compound; space group; case; theory; remark; result
gallium mononitride; -; Sc_{Ga}–N_{i} complex, charge +2, spin 1/2, about Cs symmetry, nucleus: Ga with 3 N at 1.87 Å, 2.56 Å from the atom with the most spin; r2SCAN on HSE06 geometries; -; "quadrupole coupling eQVzz/h of ⁶⁹Ga 105 MHz; net spin on the atom (in its Voronoi cell) 0.000 electrons"
AlInP2; P-4m2, #115; point defect Zn_{In}; DFT (r2SCAN); -; "distance from the Zn atom to its nearest neighbour, P (charge 0) 2.37 Å; displacement of the Zn atom from the lattice site (charge 0) 0.06 Å; distance from the Zn atom to its nearest neighbour, P (charge -1) 2.39 Å; displacement of the Zn atom from the lattice site (charge -1) 0.01 Å"
the reaction HI* → H* + I* on Ru(0001) precovered with 2.9 CH2CHCH2 per nm²; -; 1.02 nm² cell; r2SCAN+rVV10//rev-vdW-DF2; the same calculation in rev-vdW-DF2 missed its lab check on clean surfaces' barriers; "activation barrier from the adsorbed reactant 0.24 eV; reverse activation barrier from the separately adsorbed products 2.83 eV"
cobalt disilicide; Fm-3m, #225; point defect Ga_{Si}, Δμi ≤ 0 and vacancy E_f ≥ 0 as the only bounds on the rich limits, no limits from other compounds; optB86b-vdW on r2SCAN geometries; not checked against measurements; "solution energy (Co-rich, Ga from bulk Ga) 0.01 eV; solution energy (Si-rich, Ga from bulk Ga) 0.68 eV"
monoclinic zirconium oxide; -; point defect Ag_{Zr}, total spin moment of 1 μB in the 0 charge state and 0 μB in the -1 charge state; DFT (r2SCAN); "one charge is never the lowest (negative U); the same atoms are lower as another defect; such energies were too low in their lab check"; vertical emission energy if radiative (electron capture at charge 0) 2.48 eV
amorphous indium zinc oxide with an atomic In:Zn ratio of 1:5; -; "O atom (neighbours Zn at 1.86 Å (which has 2 O), Zn at 2.01 Å (4 O), Zn at 2.01 Å (4 O), In at 2.15 Å (5 O); 3.23 Å from the defect) at interstitial H (charge -1; as H on metal; nearest metals Zn at 1.7 Å, Zn at 1.7 Å, Zn at 1.9 Å, Zn at 3.1 Å and Zn at 3.2 Å)"; HSE06 ΔSCF on r2SCAN geometries; "not checked against measurements; a learned potential made the glass; usually not the lowest form at this charge; without the cell's charged background, about 0.2 eV higher per unit of positive charge"; core-level O 1s binding-energy shift (relative to its element's mean in the defect-free film) 0.54 eV
clean silicon (100) surface with p(2×2) dimer buckling; -; band of the Si-Cl stretch of Cl bonded to Si (one mode per cell) at the reacting site after the step SiMe3Cl → SiMe3* + Cl*, 1.2 nm² surface cell; DFT (PBEsol); the product may have lower forms; harmonic wavenumber 500 cm-1
Cr-doped wurtzite GaN with Cr on 25% of cation sites; -; zero pressure, single Ga36Cr12N48 SQS realization, uniform (no nucleation or domain walls) switching through the layered hexagonal structure; r2SCAN+rVV10; "a structure has almost no gap, so the k-mesh may be too coarse; an electronic state is unsure"; calculated band gap (at the transition state) 0.18 eV
amorphous Ga-Zn oxide (Ga:Zn = 1:1); -; "Ga atom (bonded to 4 O; 3.70 Å from the defect) at an O vacancy with one H 2.4 Å away (charge -1; as H on metal; the missing O was bonded to 1 Ga and 2 Zn; the metals nearest to the vacant site are Ga at 1.4 Å, Zn at 1.6 Å, Zn at 1.7 Å, Ga at 3.3 Å and Ga at 3.4 Å)"; DFT (r2SCAN); "such values missed their lab check; a learned potential made the glass; metals trap two of the electrons"; "quadrupole coupling C_Q of ⁷¹Ga -11.0 MHz; field-gradient asymmetry η 0.66"
metallic silver; Fm-3m, #225; argon replacing silver at the pure edge (1/2)⟨110⟩ dislocation, Burgers vector b = 1/2⟨110⟩, ξ = ⟨112⟩, glide on (111), linear defect density of 1 per 9.9 Å; DFT (PBEsol); the same calculation in r2SCAN missed its lab check; binding energy to the dislocation (positive if they attract) 0.50 eV
atomic chlorine incorporated interstitially just below the Si-terminated (10-12) facet of NbSi2; -; 1.0 Cl atoms/nm², lowest-energy site within 2.15 Å below the surface; BEEF-vdW on rescaled rev-vdW-DF2 geometries; "the same calculation in rev-vdW-DF2 missed its lab check on pure metals; a host atom moved far off its site; metastable, as a structure with a displaced host atom lies over 1 eV lower; reference state: a host atom moved far off its site"; energy relative to Cl on the surface 6.84 eV
IrH(PF3)4* dissociation to Ir(PF3)4* + H* on P/Ir(111) with 5.0 P atoms/nm²; -; supercell area of 1.61 nm²; harmonic transition-state theory on r2SCAN+rVV10//rev-vdW-DF2; the same calculation in rev-vdW-DF2 missed its lab check on clean surfaces' barriers; "log10 of the forward rate constant in s⁻¹ (200 °C) -1.2; log10 of the forward rate constant in s⁻¹ (300 °C) 1.5; log10 of the forward rate constant in s⁻¹ (400 °C) 3.3; log10 of the backward rate constant in s⁻¹ (300 °C, per site at unit coverages) -4.5; log10 of the reaction probability per collision from the gas (300 °C) -10.4"
ZrO2/SiO2 on Si(001); -; "Si atom (bonded to 2 O at 1.63 to 1.64 Å and 2 Si at 2.32 to 2.36 Å; 5.8 Å from the defect's centre; 0.5 Å into the Si from the Si/SiO2 interface at the channel's upper face) at interstitial H (charge -1; 2.8 Å into the amorphous SiO2 from the Si/SiO2 interface at the channel's upper face) in a stack"; r2SCAN ΔSCF on HSE06 geometries; "atoms' shifts narrowly missed their lab check; one small model of the interface; atoms move off their sites; the frozen core made Si's shifts 12% too large in test molecules"; core-level Si 2p binding-energy shift (relative to the mean line inside the Si without the defect) 1.65 eV
transition state for conversion of Ta(CH3)Cl2F2 and HF into TaCl2F3 and CH4 by homogeneous vapor-phase protonolysis; -; reaction path with spin multiplicity 1; ωB97X-D3(BJ); -; "H-C distance (forming bond) 1.50 Å; H-C Mayer bond order (forming bond) 0.29"
B out-diffusion at the Cu(100) surface; -; B_sub → B_ads at 1.7 atoms nm⁻², minimum-energy sites, subsurface site taken within the first 2.15 Å; BEEF-vdW on rescaled rev-vdW-DF2 geometries; "not checked against measurements; a host atom moved far off its site; metastable, as a structure with a displaced host atom lies lower"; overall barrier (without zero-point energy) 0.17 eV
β-Si3N4(0001) slab with 6.0 NH2 and 6.0 NH surface sites per nm²; -; "reaction N-SiH(NH2)(NMe2)* + NH3 → N-SiH(NH2)2* + HNMe2 (co-reactant's ligand exchange; following N-H* + SiH(NMe2)3 → N-SiH(NMe2)2* + HNMe2 and then N-SiH(NMe2)2* + NH3 → N-SiH(NH2)(NMe2)* + HNMe2; the grafted Si is bonded to one NH of the surface), cell area 1.50 nm²"; r2SCAN+rVV10; not checked against measurements; "adsorption energy before reaction (negative if bound) -0.37 eV; reaction energy (from the separated reactants to the separated products) 0.14 eV; reaction energy (from the separated reactants to the separated products, at the best site found) 0.07 eV; reaction energy (from the separated reactants to the adsorbed products, before desorption) -0.27 eV; desorption energy of the gaseous product 0.40 eV"